When a (312̄) slab of monoclinic Y₃BiO₃ in C2/m is calculated with r²SCAN, the E_vac − E_VBM is 4.05 eV.